DFT results

InGaZnO4 (R3m) doped with titanium to 4.9×10²⁰ atoms/cm³ (4% of the indium sites), Ga and Zn on separate crystal planes, periodically arranged neutral dopants, cell fixed to the undoped r2SCAN one, spin-orbit interaction omitted
functional: TASK on r2SCAN geometries
remark: the same calculation in HSE06 missed its lab check; dopant states pin the Fermi level, so the carrier count is an estimate
calculated change in the gap between the host-like VBM and CBM on doping: 0.003 eV

2H-WSe2 (P63/mmc) with Br on 6.25% of the Se sites (2.0×10²¹ cm⁻³), bulk layered crystal, periodic array of neutral dopants, at the undoped r2SCAN+rVV10 lattice, no spin-orbit coupling
functional: TASK on r2SCAN+rVV10 geometries
remark: the same calculation in HSE06 missed its lab check
calculated change in the gap between the host-like VBM and CBM on doping: -0.141 eV

InAs:Sn (F-43m, [Sn] = 1.1×10²¹ cm⁻³, 6.25% of the As sublattice), ordered neutral dopants, r2SCAN+rVV10 lattice parameters of the pristine host, spin-orbit coupling neglected
functional: r2SCAN meta-GGA
remark: the same calculation in HSE06 missed its lab check
calculated change in the gap between the host-like VBM and CBM on doping: -0.097 eV

substitutionally Al-doped MgZnO2 (Pmc21), Al_Zn on 3.12% of the Zn sites, 6.6×10²⁰ cm⁻³, ordered alloy phase, periodic dopants in the neutral charge state, undoped r2SCAN lattice vectors, spin-orbit effects omitted
functional: r2SCAN meta-GGA
remark: the same calculation in HSE06 missed its lab check
calculated change in the gap between the host-like VBM and CBM on doping: -0.027 eV

4H-SiC (P63mc) with Ti on 1.56% of the Si sites (7.6×10²⁰ cm⁻³), periodic array of neutral dopants, site beside 4 C (quasi-cubic), at the undoped r2SCAN lattice, site symmetry 3m, no spin-orbit coupling
functional: HSE06 on r2SCAN geometries
remark: this method missed its lab check; another form is close in energy, and other methods may prefer it
calculated change in the gap between the host-like VBM and CBM on doping: -0.002 eV

InGaZnO4 (R3m) with Si on 4% of the Zn sites (4.9×10²⁰ cm⁻³), crystal with Ga and Zn in separate layers, periodic array of neutral dopants, at the undoped r2SCAN lattice, site symmetry m, no spin-orbit coupling
functional: TASK on r2SCAN geometries
remark: the same calculation in HSE06 missed its lab check
calculated change in the gap between the host-like VBM and CBM on doping: -0.059 eV

GaSb (F-43m) at a substitutional Mg doping level of 5.5×10²⁰ cm⁻³ (Ga-site dopant fraction x = 3.12%), ordered neutral dopants, r2SCAN+rVV10 lattice parameters of the pristine host, spin-orbit coupling neglected
functional: r2SCAN meta-GGA
remark: the same calculation in HSE06 missed its lab check
calculated change in the gap between the host-like VBM and CBM on doping: 0.024 eV

InSb (F-43m) with Cd on 3.12% of the In sites (4.5×10²⁰ cm⁻³), periodic array of neutral dopants, at the undoped r2SCAN+rVV10 lattice, no spin-orbit coupling
functional: TASK on r2SCAN geometries
remark: the same calculation in HSE06 missed its lab check
calculated change in the gap between the host-like VBM and CBM on doping: 0.007 eV

Lu-doped ZnO (P63mc, 1.39% of Zn sites substituted, 5.9×10²⁰ cm⁻³), neutral dopants in a periodic supercell, undoped r2SCAN lattice parameters, without SOC
functional: TASK on r2SCAN geometries
remark: the same calculation in HSE06 missed its lab check
calculated change in the gap between the host-like VBM and CBM on doping: -0.003 eV

AlSb (F-43m) with O on 6.25% of the Sb sites (1.1×10²¹ cm⁻³), periodic array of neutral dopants, at the undoped r2SCAN+rVV10 lattice, site symmetry 3m, no spin-orbit coupling
functional: TASK on r2SCAN geometries
remark: not checked against measurements; other states lie between the host-like edges
calculated change in the gap between the host-like VBM and CBM on doping: 0.026 eV

GaN (space group P63mc) doped with 2.7×10²¹ cm⁻³ Sc (6.25% of the Ga sublattice), neutral dopants in a periodic supercell, undoped r2SCAN lattice parameters, without SOC
functional: HSE06 on r2SCAN geometries
remark: this method missed its lab check
calculated change in the gap between the host-like VBM and CBM on doping: 0.198 eV

InAs (F-43m) with Y on 3.12% of the In sites (5.6×10²⁰ cm⁻³), periodic array of neutral dopants, at the undoped r2SCAN+rVV10 lattice, no spin-orbit coupling
functional: r2SCAN meta-GGA
remark: the same calculation in HSE06 missed its lab check
calculated change in the gap between the host-like VBM and CBM on doping: 0.153 eV

rutile GeO2 (P42/mnm) with F on 3.12% of the O sites (2.2×10²¹ cm⁻³), periodic array of neutral dopants, at the undoped r2SCAN lattice, no spin-orbit coupling
functional: r2SCAN meta-GGA
remark: the same calculation in HSE06 missed its lab check
calculated change in the gap between the host-like VBM and CBM on doping: -0.087 eV

GaAs (F-43m) with Hg on 1.56% of the Ga sites (3.4×10²⁰ cm⁻³), periodic array of neutral dopants, at the undoped r2SCAN lattice, no spin-orbit coupling
functional: LAK on r2SCAN geometries
remark: the same calculation in HSE06 missed its lab check
calculated change in the gap between the host-like VBM and CBM on doping: -0.104 eV

In2O3 (space group Ia-3) with 6.25% of the In atoms replaced by Ce (1.9×10²¹ cm⁻³), periodically repeated neutral dopants, site with 6 O neighbors and point symmetry 2, r2SCAN lattice constants of the pristine host, no SOC
functional: TASK on r2SCAN geometries
remark: the same calculation in HSE06 missed its lab check; another form is close in energy, and other methods may prefer it; dopant states pin the Fermi level, so the carrier count is an estimate
calculated change in the gap between the host-like VBM and CBM on doping: 0.271 eV

2H-WSe2 (P63/mmc) substitutionally doped with oxygen to 3.2×10²⁰ cm⁻³ (1% of the selenium sites), bulk layered compound, periodic impurities in the neutral charge state, lattice vectors from r2SCAN+rVV10 before doping, SOC off
functional: TASK on r2SCAN+rVV10 geometries
remark: the same calculation in HSE06 missed its lab check
calculated change in the gap between the host-like VBM and CBM on doping: -0.005 eV

aluminum-doped Ga2O3 in the α (R-3c) phase (Al on 3.12% of Ga sites, 1.3×10²¹ Al atoms per cm³), neutral dopants in a periodic supercell, undoped r2SCAN lattice parameters, without SOC
functional: TASK on r2SCAN geometries
remark: the same calculation in HSE06 missed its lab check
calculated change in the gap between the host-like VBM and CBM on doping: 0.034 eV

AlP (F-43m) at a substitutional Ge doping level of 3.8×10²⁰ cm⁻³ (Al-site dopant fraction x = 1.56%), neutral dopants in a periodic supercell, undoped r2SCAN lattice parameters, without SOC
functional: TASK on r2SCAN geometries
remark: the same calculation in HSE06 missed its lab check; dopant states pin the Fermi level, so the carrier count is an estimate
calculated change in the gap between the host-like VBM and CBM on doping: -0.011 eV

AlSb:C (F-43m, [C] = 1.1×10²¹ cm⁻³, 6.25% of the Sb sublattice), ordered neutral dopants, r2SCAN+rVV10 lattice parameters of the pristine host, spin-orbit coupling neglected
functional: HSE06 on r2SCAN geometries
remark: this method missed its lab check
calculated change in the gap between the host-like VBM and CBM on doping: -0.150 eV

InSb (F-43m) at a substitutional As doping level of 4.5×10²⁰ cm⁻³ (Sb-site dopant fraction x = 3.12%), ordered neutral dopants, r2SCAN+rVV10 lattice parameters of the pristine host, spin-orbit coupling neglected
functional: HSE06 on r2SCAN geometries
remark: this method missed its lab check
calculated change in the gap between the host-like VBM and CBM on doping: -0.069 eV

MgZnO2, Pmc2₁ phase, with 3.12% of O replaced by Cl (1.3 × 10^21 cm^-3), ordered alloy, periodic array of neutral dopants, site beside 2 Mg and 2 Zn, at the undoped r2SCAN lattice, site symmetry m, no spin-orbit coupling
functional: r2SCAN meta-GGA
remark: the same calculation in HSE06 missed its lab check; another form is close in energy, and other methods may prefer it
calculated change in the gap between the host-like VBM and CBM on doping: 0.054 eV

Ge (Fd-3m) with S on 1.56% of the Ge sites (6.8×10²⁰ cm⁻³), periodic array of neutral dopants, at the undoped r2SCAN lattice, no spin-orbit coupling, conduction band edge taken at L
functional: r2SCAN meta-GGA
remark: not checked against measurements; the band edge that is followed isn't the host's outermost in this method; its carriers are neither clearly free nor bound
calculated change in the gap between the host-like VBM and CBM on doping: -0.009 eV